Computed values

Within PBEsol+DMFT, ruthenium monoboride (P-6m2) (at 6 GPa) is found to have a largest lasting moment of a d shell in the paramagnet of 0.014 μB, a largest instantaneous moment of a d shell of 1.504 μB and a mass enhancement of the quasiparticles of 1.123.
Mo3TaC2N2 (R-3m) was studied in PBEsol+DMFT, where its largest lasting moment of a d shell in the paramagnet equals 0.219 μB, its largest instantaneous moment of a d shell equals 1.744 μB and its mass enhancement of the quasiparticles equals 1.169.
CoPd3 (R-3m) (at 15 GPa) was studied in PBEsol+DMFT, where its largest lasting moment of a d shell in the paramagnet equals 1.719 μB, its largest instantaneous moment of a d shell equals 1.990 μB and its mass enhancement of the quasiparticles equals 2.984.
Within PBEsol+DMFT, Ni3InSn2 (P6/mmm) is found to have a largest lasting moment of a d shell in the paramagnet of 0.049 μB, a largest instantaneous moment of a d shell of 0.956 μB and a mass enhancement of the quasiparticles of 1.220.
MnIrCoAl (P42/mmc) was studied in PBEsol+DMFT, where its largest lasting moment of a d shell in the paramagnet equals 3.414 μB and its largest instantaneous moment of a d shell equals 3.607 μB.
Lu2FeIn (P4/mmm) (on the lattice of Sc2FeIn) was studied in PBEsol+DMFT, where its largest lasting moment of a d shell in the paramagnet equals 0.226 μB, its largest instantaneous moment of a d shell equals 1.656 μB and its mass enhancement of the quasiparticles equals 1.235.
WFe2AuN (P4/mmm) (lattice fixed to that of CrFe2AuN) was studied in PBEsol+DMFT, where its largest lasting moment of a d shell in the paramagnet equals 1.130 μB, its largest instantaneous moment of a d shell equals 2.055 μB and its mass enhancement of the quasiparticles equals 2.512.
PdPt5 (C2/m) (at 7.5 GPa) was studied in PBEsol+DMFT, where its largest lasting moment of a d shell in the paramagnet equals 0.081 μB, its largest instantaneous moment of a d shell equals 0.748 μB and its mass enhancement of the quasiparticles equals 1.020.